At the PBEsol level, Cs$_{2}$MnF$_{2}$Cl$_{4}$ [I4/mmm] shows a formation energy of -1.91 eV atom⁻¹. According to PET-OMAD-S (machine-learned potential), Ga$_{3}$AlBAs$_{5}$ [R3m] has a formation energy of -0.16 eV atom⁻¹.